DFT results

PBEsol + Kubo-Greenwood run on cobalt monosilicide (space group P213), randomly located nitrogen interstitial defects (N_i), 12.0 defects per 100 lattice sites, initialized ferromagnetically, no phonons, orientationally averaged, Mott two-current model without spin mixing (remark: not checked against measurements; spin mixing could raise it; unreliable and perhaps mostly an artifact, as the method gives even the perfect crystal a sizable resistivity; the host has few or slow carriers, so it may be off severalfold; not fully relaxed) finished: residual (zero-temperature) resistivity = 342 uOhm cm, residual resistivity per unit defect concentration = 29 μΩ cm per % of sites
LDA + Kubo-Greenwood on PBEsol geometries run on cobalt disilicide (space group Fm-3m), antisite mixing between the sublattices, LRO parameter S = 0.74 (S = 1 ordered, S = 0 random), ferromagnetic starting moments, static lattice, direction-averaged, two-current model with spin channels in parallel (remark: not checked against measurements; spin mixing could raise it; not fully relaxed) finished: residual (zero-temperature) resistivity = 156 uOhm cm
PBEsol + Kubo-Greenwood run on nickel monosilicide (space group Pnma), randomly distributed In_Si substitutional defects, 6% of Si sites, equivalent to 3.1 per 100 total lattice sites, no thermal vibrations, isotropic average (remark: the extrapolation to zero broadening is over 20% unsure) finished: residual (zero-temperature) resistivity = 11.5 uOhm cm, residual resistivity per unit defect concentration = 3.7 μΩ cm per % of sites
r2SCAN + Kubo-Greenwood on PBEsol geometries run on NiSi2 (space group Fm-3m), randomly placed Al atoms on Si sites, 12.1 per 100 lattice sites, or 18% of the Si sites, atoms at rest, averaged over directions (remark: over 15% unsure, as the sampled cells differ; the extrapolation to zero broadening is over 20% unsure; the cells have too few levels near the Fermi level for a sure extrapolation; may be somewhat high, as the method gives the perfect crystal a resistivity too; functionals differ widely on it) finished: residual (zero-temperature) resistivity = 7.4 uOhm cm, residual resistivity per unit defect concentration = 0.61 μΩ cm per % of sites
LDA + Kubo-Greenwood on PBEsol geometries run on AlIr (space group Pm-3m), randomly distributed W_Ir substitutional defects, 6% of Ir sites, equivalent to 2.8 per 100 total lattice sites, no thermal vibrations, isotropic average (remark: the extrapolation to zero broadening is over 20% unsure; spin-orbit coupling, which is left out, would probably raise it) finished: residual (zero-temperature) resistivity = 41.6 uOhm cm, residual resistivity per unit defect concentration = 15 μΩ cm per % of sites
r2SCAN + Kubo-Greenwood on PBEsol geometries run on Al3Ni2 (space group P-3m1), randomly distributed Cl_Ni substitutional defects, 15% of Ni sites, equivalent to 6.0 per 100 total lattice sites, no thermal vibrations, isotropic average (remark: the lattice partly rebuilt itself on relaxing) finished: residual (zero-temperature) resistivity = 168 uOhm cm, residual resistivity per unit defect concentration = 28 μΩ cm per % of sites
LDA + Kubo-Greenwood on PBEsol geometries run on aluminum (space group Fm-3m), randomly distributed Hf_Al substitutional defects, concentration of 2.9 per 100 host sites, no thermal vibrations, isotropic average finished: residual (zero-temperature) resistivity = 13.1 uOhm cm, residual resistivity per unit defect concentration = 4.5 μΩ cm per % of sites
PBEsol + Kubo-Greenwood run on copper dialuminide (space group I4/mcm), randomly distributed Zr_Al substitutional defects, 4% of Al sites, equivalent to 2.9 per 100 total lattice sites, no thermal vibrations, isotropic average (remark: many defects may have changed form on relaxing) finished: residual (zero-temperature) resistivity = 30.6 uOhm cm, residual resistivity per unit defect concentration = 11 μΩ cm per % of sites
LDA + Kubo-Greenwood on PBEsol geometries run on amorphous Ru24W36N40, melt-quenched, atoms at rest (remark: the same calculation in r2SCAN missed its lab check on glasses; a learned potential made the glass) finished: ρ(T → 0) = 223 uOhm cm
r2SCAN + Kubo-Greenwood on PBEsol geometries run on tantalum (space group Im-3m), randomly distributed Sn_Ta substitutional defects, concentration of 6.0 per 100 host sites, no thermal vibrations, isotropic average finished: residual (zero-temperature) resistivity = 42.7 uOhm cm, residual resistivity per unit defect concentration = 7.1 μΩ cm per % of sites
LDA + Kubo-Greenwood on PBEsol geometries run on ruthenium aluminide (space group Pm-3m), randomly distributed Pt_Ru substitutional defects, 6% of Ru sites, equivalent to 2.8 per 100 total lattice sites, no thermal vibrations, isotropic average finished: residual (zero-temperature) resistivity = 4.1 uOhm cm, residual resistivity per unit defect concentration = 1.4 μΩ cm per % of sites
r2SCAN + Kubo-Greenwood on PBEsol geometries run on W (space group Im-3m), randomly placed Ge atoms on W sites, 3.0 per 100 lattice sites, atoms at rest, averaged over directions (remark: spin-orbit coupling, which is left out, would probably raise it) finished: residual (zero-temperature) resistivity = 30.3 uOhm cm, residual resistivity per unit defect concentration = 10 μΩ cm per % of sites
PBEsol + Kubo-Greenwood run on zirconium nitride (space group Fm-3m), randomly distributed Cu_Zr substitutional defects, 24% of Zr sites, equivalent to 12.0 per 100 total lattice sites, no thermal vibrations, isotropic average (remark: the lattice partly rebuilt itself on relaxing; not fully relaxed) finished: residual (zero-temperature) resistivity = 225 uOhm cm, residual resistivity per unit defect concentration = 19 μΩ cm per % of sites
PBEsol + Kubo-Greenwood run on Rh (space group Fm-3m), randomly placed Ga atoms on Rh sites, 12.0 per 100 lattice sites, atoms at rest, averaged over directions finished: residual (zero-temperature) resistivity = 41.1 uOhm cm, residual resistivity per unit defect concentration = 3.4 μΩ cm per % of sites
r2SCAN + Kubo-Greenwood on PBEsol geometries run on titanium monosilicide (space group Pnma), randomly located silicon vacancy defects (V_Si), 3.1 defects per 100 total sites or 6% of Si sites, initial moments parallel, no phonons, isotropic average, spin-up and spin-down conductivities summed (remark: spin mixing could raise it; may be somewhat high, as the method gives the perfect crystal a resistivity too; the host has few or slow carriers, so it may be off severalfold; this functional tends to overestimate metals' moments; relaxed without spin) finished: residual (zero-temperature) resistivity = 134 uOhm cm, residual resistivity per unit defect concentration = 43 μΩ cm per % of sites
LDA + Kubo-Greenwood on PBEsol geometries run on amorphous Ru36Al24N40, melt-quenched, atoms at rest (remark: the same calculation in r2SCAN missed its lab check on glasses; the true value may be far higher, owing to localization; some light atoms bonded to each other; its elements have begun to separate, so it may depend on the cell's size; a learned potential made the glass) finished: ρ(T → 0) = 341 uOhm cm
LDA + Kubo-Greenwood on PBEsol geometries run on Ru (space group P63/mmc), randomly placed Cl atoms on Ru sites, 3.1 per 100 lattice sites, atoms at rest, averaged over directions finished: residual (zero-temperature) resistivity = 27.3 uOhm cm, residual resistivity per unit defect concentration = 8.7 μΩ cm per % of sites
PBEsol + Kubo-Greenwood run on titanium disilicide (space group Fddd), randomly distributed Ir_Ti substitutional defects, 36% of Ti sites, equivalent to 11.9 per 100 total lattice sites, no thermal vibrations, isotropic average (remark: a cell changed shape, which a film might not allow) finished: residual (zero-temperature) resistivity = 275 uOhm cm, residual resistivity per unit defect concentration = 23 μΩ cm per % of sites
r2SCAN + Kubo-Greenwood on PBEsol geometries run on LaAl2 (space group Fd-3m), randomly distributed La_Al substitutional defects, 9% of Al sites, equivalent to 5.9 per 100 total lattice sites, no thermal vibrations, isotropic average (remark: from only two cells) finished: residual (zero-temperature) resistivity = 144 uOhm cm, residual resistivity per unit defect concentration = 24 μΩ cm per % of sites
LDA + Kubo-Greenwood on PBEsol geometries run on amorphous Rh50Ti50, melt-quenched, atoms at rest (remark: the same calculation in r2SCAN missed its lab check on glasses; a learned potential made the glass) finished: ρ(T → 0) = 176 uOhm cm
LDA + Kubo-Greenwood on PBEsol geometries run on molybdenum (space group Im-3m), randomly distributed Ar_Mo substitutional defects, concentration of 3.0 per 100 host sites, no thermal vibrations, isotropic average finished: residual (zero-temperature) resistivity = 25.0 uOhm cm, residual resistivity per unit defect concentration = 8.3 μΩ cm per % of sites
PBEsol + Kubo-Greenwood run on nickel monoaluminide (space group Pm-3m), randomly distributed Mo_Ni substitutional defects, 24% of Ni sites, equivalent to 11.8 per 100 total lattice sites, no thermal vibrations, isotropic average finished: residual (zero-temperature) resistivity = 121 uOhm cm, residual resistivity per unit defect concentration = 10 μΩ cm per % of sites
PBEsol + Kubo-Greenwood run on Ru60Mo15N25 with an amorphous structure, prepared by melt quenching, static atoms (remark: the same calculation in r2SCAN missed its lab check on glasses; a learned potential made the glass) finished: ρ(T → 0) = 132 uOhm cm
PBEsol + Kubo-Greenwood run on Zr3Al with an amorphous structure, prepared by melt quenching, static atoms (remark: the same calculation in r2SCAN missed its lab check on glasses; a learned potential made the glass) finished: ρ(T → 0) = 146 uOhm cm
LDA + Kubo-Greenwood on PBEsol geometries run on yttrium monosilicide (space group Cmcm), randomly distributed Y_Si substitutional defects, 12% of Si sites, equivalent to 6.2 per 100 total lattice sites, no thermal vibrations, isotropic average finished: residual (zero-temperature) resistivity = 175 uOhm cm, residual resistivity per unit defect concentration = 28 μΩ cm per % of sites
PBEsol + Kubo-Greenwood run on Ru54Mo36N10 with an amorphous structure, prepared by melt quenching, static atoms (remark: the same calculation in r2SCAN missed its lab check on glasses; a learned potential made the glass) finished: ρ(T → 0) = 112 uOhm cm
PBEsol + Kubo-Greenwood run on Al3Sc (space group Pm-3m), randomly placed Ge atoms on Al sites, 5.8 per 100 lattice sites, or 8% of the Al sites, atoms at rest, averaged over directions finished: residual (zero-temperature) resistivity = 13.6 uOhm cm, residual resistivity per unit defect concentration = 2.4 μΩ cm per % of sites
PBEsol + Kubo-Greenwood run on cobalt aluminide (space group Pm-3m), randomly located carbon interstitial defects (C_i), 11.8 defects per 100 lattice sites, initialized ferromagnetically, no phonons, orientationally averaged, Mott two-current model without spin mixing (remark: not checked against measurements; spin mixing could raise it; a cell changed shape, which a film might not allow; not fully relaxed) finished: residual (zero-temperature) resistivity = 168 uOhm cm, residual resistivity per unit defect concentration = 14 μΩ cm per % of sites